Calculated properties

Task: estimate the r2SCAN result for YCu3Te3 [R-3].
Answer: calculated minimum direct band gap 1.28 eV
Experimentally, YCu3Te3 (trigonal, P-3) has a band gap of 0.72 eV (thermal gap from conductivity).

Task: estimate the r2SCAN result for Pt5HgP [P4/mmm].
Answer: calculated Eg 0.00 eV